We ran DFT (LDA) on a sheet of WSeTe (two layers, parallel, Te over W) (remark: doubtful) and found that its electron affinity is 4.49 eV.
When an ultrathin sheet of ScSbTe3 is calculated with PBE+D3(BJ) (remark: doubtful), the electron affinity is 3.39 eV.
When an ultrathin sheet of BiSbSeTe2 is calculated with DFT (LDA) (remark: doubtful), the electron affinity is 4.69 eV.
When an ultrathin sheet of HfSeTe (bilayer, 0° twist, Te atop Te) is calculated with vdW-DF2 (remark: doubtful), the electron affinity is 5.04 eV.